Crystal & Symmetry & Method & Remark & Magnetic moment [μ_B/atom] \\
\hline
Ca$_{3}$CuOsO$_{6}$ & #167 & r2SCAN & - & 0.00 \\
ZnTa$_{2}$N$_{4}$ & #91 & r2SCAN & - & 0.00 \\
BaCa2MnPHF4 & R3m & HSE06 & - & 0.00 \\
SrCu$_{2}$PdO$_{4}$ & #40 & r2SCAN+U & - & 0.00 \\
Cs$_{2}$RbNbSe$_{4}$ & #14 & HSEsol & - & 0.00 \\
Zn5Cr2N7 & Cc & r2SCAN & - & 0.07 \\
ZnFeAuSe$_{3}$ & #29 & r2SCAN+rVV10 & - & 0.00 \\
Bi$_{2}$CoO$_{5}$ & #2 & r2SCAN+U+rVV10 & - & 0.00 \\
CsBi$_{2}$VO$_{6}$ & #2 & r2SCAN+rVV10 & - & 0.00 \\
Hf$_{2}$FeAs$_{2}$ & #194 & r2SCAN & - & 0.00 \\
Heusler Au$_{2}$MnIn & - & r2SCAN & the magnetic order is undecided & 1.07 \\
Ba2TaO5 & P1 & r2SCAN & - & 0.00 \\